Calculated properties

SevenNet-0 (machine-learned potential) run on trigonal AgTlGeF6 (No. 149) finished: bulk modulus K = 21 GPa
DFT-PBEsol run on Cs2CdSeS (Ima2) finished: bulk modulus K = 20 GPa